| Formula | System | Functional | Remark | log10(uptake rate on H-terminated Si / uptake rate on SiO2) at 250 °C (lower bound) | log10(uptake rate on H-terminated Si / uptake rate on SiO2) at 400 °C (lower bound) | log10(uptake rate on H-terminated Si / uptake rate on SiO2) at 550 °C (lower bound) | Upper bound of log₁₀ of the uptake rate on hydrogen-terminated silicon relative to SiO2 at 250 °C | Upper bound of log₁₀ of the uptake rate on hydrogen-terminated silicon relative to SiO2 at 400 °C | Upper bound of log₁₀ of the uptake rate on hydrogen-terminated silicon relative to SiO2 at 550 °C |
|---|---|---|---|---|---|---|---|---|---|
| H-Si(100) (2×1, singly terminated dimer atoms) relative to a-SiO2 at a surface OH coverage of 4.1 nm⁻² | initial uptake of SnCl4 with no inhibitor, precursor pressure of 10 Pa | transition-state theory on HSE06-D3(BJ)//r2SCAN+rVV10 (no better than guessing on published processes) | r2SCAN+rVV10 missed its lab check on sticking probabilities; first steps on ideal surfaces, not a film's selectivity; one patch of a glass that a learned potential made; the limits are for a further step that takes 1 s or no time; the slab has a lower form; this approach missed its lab check on selectivity; uptake on H-terminated Si may be too low; uptake on SiO2 may be too low | -6.9 | -5.2 | -5.6 | -4.4 | -3.3 | -2.5 |